| formula | symmetry | case | theory | result |
|---|---|---|---|---|
| Ba₂Mg₆SiGe₂ | Amm2 | - | hybrid DFT (HSE06) | DOS near E_F (about ±0.4 eV) 0.300 states/eV per atom |
| AlB2-type MgB2 | P6/mmm | Y substituting for Mg, 1 in 8 | DFT (LDA) | DOS near E_F (about ±0.4 eV) 0.208 states/eV per atom |
| Nb₂VAu | P4/mmm | - | DFT (r2SCAN) | DOS near E_F (about ±0.4 eV) 0.910 states/eV per atom |
| AuCu7 | Fm-3m | - | optB86b-vdW | DOS near E_F (about ±0.4 eV) 0.309 states/eV per atom |
| Ni₉CuSi₂ | P4/mmm | - | DFT-PBEsol | DOS near E_F (about ±0.4 eV) 1.062 states/eV per atom; spin polarisation near the Fermi level -22.03 %; largest on-site spin moment 0.386 μ_B |
| GeSbTe₃ | P2₁/m | - | MS-B86bl | DOS near E_F (about ±0.4 eV) 0.498 states/eV per atom |
| ZrSnS2Se2 | - | sheet, under -0.5% of biaxial strain in its plane | DFT (LDA) | DOS near E_F (about ±0.4 eV) 0.185 states/eV per atom |
| BaMgAg | Pnma | In at the Mg position, 1 in 8 | r2SCAN+SOC | DOS near E_F (about ±0.4 eV) 0.637 states/eV per atom |